DFT results

Mo(CO)6 adsorbed on a full inhibitor layer of pyrrole (bound by pyrrole → C4H4N* + ½ H2; 3.9 per nm²) on bare (100) face of TiN (in-plane cell area 1.78 nm²) was studied in transition-state theory on optB88-vdW//r²SCAN+rVV10 (remark: not checked against measurements; the inhibitors move aside, over an unknown barrier; with estimated vibrations), where its Arrhenius Ea for molecular desorption at 250 °C equals 0.71 eV, its log10 of the first-order rate constant for molecular desorption in s⁻¹ at 150 °C equals 10.4 and its log10 of the first-order rate constant for molecular desorption in s⁻¹ at 250 °C equals 12.0.
Bis(ethylcyclopentadienyl)ruthenium adsorbed on a full inhibitor layer of pinacolborane (bound by HBpin + H* → BC6H12O2* + H2; 1.7 per nm²), less one molecule per cell, on amorphous Si3N4 film surface with NH2 and NH site densities of 4.3 and 4.3 nm⁻², respectively (in-plane cell area 1.16 nm²) was studied in transition-state theory on r²SCAN+rVV10 (remark: not checked against measurements; one patch of a glass that a learned potential made; the slab has a lower form; with estimated vibrations), where its Arrhenius Ea for molecular desorption at 250 °C equals 1.01 eV, its log10 of the attempt frequency for molecular desorption in s⁻¹ at 250 °C equals 18.2, its log10 of the first-order rate constant for molecular desorption in s⁻¹ at 150 °C equals 6.2, its log10 of the first-order rate constant for molecular desorption in s⁻¹ at 250 °C equals 8.5 and its log10 of the first-order rate constant for molecular desorption in s⁻¹ at 350 °C equals 10.1.
Bis(ethylcyclopentadienyl)ruthenium adsorbed on a full inhibitor layer of (dimethylamino)trimethylsilane (bound by SiMe3(NMe2) → SiC4H12N* + CH3*; 1.1 per nm²) on W-terminated WC(0001), bare (in-plane cell area 0.88 nm²) was studied in transition-state theory on r²SCAN+rVV10 (remark: not checked against measurements; crowded by its periodic images; with estimated vibrations), where its Arrhenius Ea for molecular desorption at 250 °C equals 0.86 eV, its log10 of the attempt frequency for molecular desorption in s⁻¹ at 250 °C equals 18.2, its log10 of the first-order rate constant for molecular desorption in s⁻¹ at 150 °C equals 8.0, its log10 of the first-order rate constant for molecular desorption in s⁻¹ at 250 °C equals 9.9 and its log10 of the first-order rate constant for molecular desorption in s⁻¹ at 350 °C equals 11.3.
Within transition-state theory on rev-vdW-DF2//r²SCAN+rVV10, Si(NCO)4 adsorbed on a full inhibitor layer of (dimethylamino)trimethylsilane (bound by SiMe3(NMe2) + H* → SiC3H9* + C2H7N; 2.8 per nm²), less one molecule per cell, on amorphous SiO2 surface bearing 4.1 OH groups per nm² (in-plane cell area 1.45 nm²) (remark: not checked against measurements; one patch of a glass that a learned potential made; the slab has a lower form; with estimated vibrations) is found to have an Arrhenius Ea for molecular desorption at 250 °C of 0.63 eV, a log10 of the first-order rate constant for molecular desorption in s⁻¹ at 150 °C of 10.3, a log10 of the first-order rate constant for molecular desorption in s⁻¹ at 250 °C of 11.8 and a log10 of the first-order rate constant for molecular desorption in s⁻¹ at 350 °C of 12.7.
H2O adsorbed on a full inhibitor layer of butylphosphonic acid (bound by BuPO3H2 → PC4H10O3* + ½ H2; 5.2 per nm²) on clean c-TaN(100), distorted (in-plane cell area 1.54 nm²) was studied in transition-state theory on optB88-vdW//r²SCAN+rVV10 (remark: r2SCAN+rVV10 missed its lab check on layers' densities and losses; the ideal slab's distortion is peculiar to this cell; the reference surface relaxed to a lower form), where its Arrhenius Ea for molecular desorption at 250 °C equals 0.03 eV, its log10 of the first-order rate constant for molecular desorption in s⁻¹ at 150 °C equals 12.5, its log10 of the first-order rate constant for molecular desorption in s⁻¹ at 250 °C equals 12.6, its log10 of the first-order rate constant for molecular desorption in s⁻¹ at 350 °C equals 12.7 and its log10 of the first-order rate constant for molecular desorption in s⁻¹ at 450 °C equals 12.7.
Bis(ethylcyclopentadienyl)ruthenium adsorbed on O-precovered W(110) (θ = 0.5 ML, threefold hollows, 2×1 structure) (in-plane cell area 1.13 nm²) was studied in transition-state theory on r²SCAN+rVV10 (remark: not checked against measurements), where its Arrhenius Ea for molecular desorption at 250 °C equals 0.96 eV, its log10 of the attempt frequency for molecular desorption in s⁻¹ at 250 °C equals 17.2, its log10 of the first-order rate constant for molecular desorption in s⁻¹ at 150 °C equals 5.8, its log10 of the first-order rate constant for molecular desorption in s⁻¹ at 250 °C equals 8.0, its log10 of the first-order rate constant for molecular desorption in s⁻¹ at 350 °C equals 9.4 and its log10 of the first-order rate constant for molecular desorption in s⁻¹ at 450 °C equals 10.4.
HfCl4 adsorbed on a full inhibitor layer of (dimethylamino)trimethylsilane (bound by SiMe3(NMe2) + H* → SiC3H9* + C2H7N; 3.4 per nm²), less one molecule per cell, on OH/H-terminated Si(100)-(2×1) (one of each per dimer, all OH on the same side of the dimer row) (in-plane cell area 1.18 nm²) was studied in transition-state theory on optB88-vdW//r²SCAN+rVV10 (remark: not checked against measurements; with estimated vibrations), where its Arrhenius Ea for molecular desorption at 250 °C equals 1.07 eV, its log10 of the first-order rate constant for molecular desorption in s⁻¹ at 150 °C equals 5.4, its log10 of the first-order rate constant for molecular desorption in s⁻¹ at 250 °C equals 7.9 and its log10 of the first-order rate constant for molecular desorption in s⁻¹ at 350 °C equals 9.5.
Within transition-state theory on rev-vdW-DF2//r²SCAN+rVV10, bis(ethylcyclopentadienyl)ruthenium adsorbed on a full inhibitor layer of aniline (bound by aniline + OH* → C6H6N* + H2O; 2.7 per nm²) on amorphous MoO3 with 4.1 OH/nm² (model of the native oxide on Mo) (in-plane cell area 1.46 nm²) (remark: not checked against measurements; one patch of a glass that a learned potential made; with estimated vibrations) is found to have an Arrhenius Ea for molecular desorption at 250 °C of 0.71 eV, a log10 of the first-order rate constant for molecular desorption in s⁻¹ at 150 °C of 9.7, a log10 of the first-order rate constant for molecular desorption in s⁻¹ at 250 °C of 11.4 and a log10 of the first-order rate constant for molecular desorption in s⁻¹ at 350 °C of 12.5.
Within transition-state theory on r²SCAN+rVV10, H2 adsorbed on a full inhibitor layer of acetylacetone (enol) (bound by Hacac + OH* → C5H7O2* + H2O; 2.5 per nm²) on OH-terminated disordered RuO2 layer on Ru(0001) at 3.8 OH/nm², modelling native ruthenium oxide (in-plane cell area 1.57 nm²) (remark: this method missed its lab check on layers' densities and losses; may be too slow, as its settled product isn't used; one patch of a glass that a learned potential made) is found to have an Arrhenius Ea for molecular desorption at 250 °C of 0.01 eV, a log10 of the attempt frequency for molecular desorption in s⁻¹ at 250 °C of 12.9, a log10 of the first-order rate constant for molecular desorption in s⁻¹ at 150 °C of 12.8, a log10 of the first-order rate constant for molecular desorption in s⁻¹ at 250 °C of 12.8, a log10 of the first-order rate constant for molecular desorption in s⁻¹ at 350 °C of 12.8 and a log10 of the first-order rate constant for molecular desorption in s⁻¹ at 450 °C of 12.8.
Tetrakis(dimethylamido)hafnium adsorbed on a full inhibitor layer of 3-hexyne (bound by hexyne + H* → C6H11*; 2.8 per nm²), less one molecule per cell, on wurtzite CoO(0001) with 5.7 bridging OH per nm² (a model of native cobalt oxide) (in-plane cell area 1.40 nm²) was studied in transition-state theory on rev-vdW-DF2//r²SCAN+rVV10 (remark: not checked against measurements; it binds more strongly between the inhibitors; rates may be too high at low temperature; this method nearly closes the oxide's gap; with estimated vibrations), where its Arrhenius Ea for molecular desorption at 250 °C equals 0.67 eV, its log10 of the first-order rate constant for molecular desorption in s⁻¹ at 150 °C equals 11.0 and its log10 of the first-order rate constant for molecular desorption in s⁻¹ at 250 °C equals 12.6.
Within transition-state theory on rev-vdW-DF2//r²SCAN+rVV10, MoCl5 adsorbed on a full inhibitor layer of 1,2-ethanedithiol (bound by ethanedithiol + OH* → C2H5S2* + H2O; 2.7 per nm²) on amorphous Al2O3 surface bearing 7.2 OH groups per nm² (in-plane cell area 1.11 nm²) (remark: not checked against measurements; one patch of a glass that a learned potential made; the reference layer relaxed to a lower form; the slab has a lower form; with estimated vibrations) is found to have an Arrhenius Ea for molecular desorption at 400 °C of 1.14 eV, a log10 of the first-order rate constant for molecular desorption in s⁻¹ at 250 °C of 7.2, a log10 of the first-order rate constant for molecular desorption in s⁻¹ at 400 °C of 9.7 and a log10 of the first-order rate constant for molecular desorption in s⁻¹ at 550 °C of 11.2.
Bis(cyclopentadienyl)dimethylhafnium adsorbed on a full inhibitor layer of acetylacetone (enol) (bound by Hacac → C5H7O2* + ½ H2; 2.7 per nm²) on pristine Cu(111) (in-plane cell area 1.48 nm²) was studied in transition-state theory on optB88-vdW//r²SCAN+rVV10 (remark: not checked against measurements; with estimated vibrations), where its Arrhenius Ea for molecular desorption at 250 °C equals 0.75 eV, its log10 of the first-order rate constant for molecular desorption in s⁻¹ at 150 °C equals 8.9, its log10 of the first-order rate constant for molecular desorption in s⁻¹ at 250 °C equals 10.6 and its log10 of the first-order rate constant for molecular desorption in s⁻¹ at 350 °C equals 11.7.
Within transition-state theory on optB88-vdW//r²SCAN+rVV10, H2 adsorbed on hydroxylated monoclinic ZrO2(-111), with 4.5 bridging OH per nm², carrying the product of Ru(chd)(CO)3 → Ru(chd)(CO)2* + CO (in-plane cell area 1.33 nm²) (remark: not checked against measurements) is found to have an Arrhenius Ea for molecular desorption at 250 °C of 0.04 eV, a log10 of the first-order rate constant for molecular desorption in s⁻¹ at 150 °C of 12.7, a log10 of the first-order rate constant for molecular desorption in s⁻¹ at 250 °C of 12.8, a log10 of the first-order rate constant for molecular desorption in s⁻¹ at 350 °C of 12.8 and a log10 of the first-order rate constant for molecular desorption in s⁻¹ at 450 °C of 12.9.
Tricarbonyl(trimethylenemethane)ruthenium adsorbed on a full inhibitor layer of octylphosphonic acid (bound by OctPO3H2 → PC8H18O3* + ½ H2; 5.7 per nm²), less one molecule per cell, on bare Ru(0001) (1.57 nm² cell) was studied in transition-state theory on r²SCAN+rVV10 (remark: not checked against measurements; the reference layer relaxed to a lower form; with estimated vibrations), where its Arrhenius Ea for molecular desorption at 250 °C equals 0.47 eV, its log10 of the attempt frequency for molecular desorption in s⁻¹ at 250 °C equals 17.6, its log10 of the first-order rate constant for molecular desorption in s⁻¹ at 150 °C equals 11.9 and its log10 of the first-order rate constant for molecular desorption in s⁻¹ at 250 °C equals 13.0.
Within transition-state theory on optB88-vdW//r²SCAN+rVV10, RuO4 adsorbed on H-terminated Si0.5Ge0.5(100)-(2×1) (one H per dimer atom) (in-plane cell area 1.22 nm²) (remark: not checked against measurements; a lower, reacted state exists; one random arrangement of the alloy) is found to have an Arrhenius Ea for molecular desorption at 250 °C of 0.40 eV, a log10 of the first-order rate constant for molecular desorption in s⁻¹ at 150 °C of 10.3, a log10 of the first-order rate constant for molecular desorption in s⁻¹ at 250 °C of 11.2, a log10 of the first-order rate constant for molecular desorption in s⁻¹ at 350 °C of 11.8 and a log10 of the first-order rate constant for molecular desorption in s⁻¹ at 450 °C of 12.2.
Within transition-state theory on HSE06-D3(BJ)//r²SCAN+rVV10, MoCl5 adsorbed on a full inhibitor layer of acetic acid (bound by AcOH + OH* → C2H3O2* + H2O; 3.4 per nm²) on amorphous WO3 with 4.1 OH per nm² (a model of tungsten's native oxide) (1.46 nm² cell) (remark: not checked against measurements; one patch of a glass that a learned potential made; with estimated vibrations) is found to have an Arrhenius Ea for molecular desorption at 400 °C of 1.19 eV, a log10 of the first-order rate constant for molecular desorption in s⁻¹ at 250 °C of 6.7, a log10 of the first-order rate constant for molecular desorption in s⁻¹ at 400 °C of 9.3 and a log10 of the first-order rate constant for molecular desorption in s⁻¹ at 550 °C of 10.9.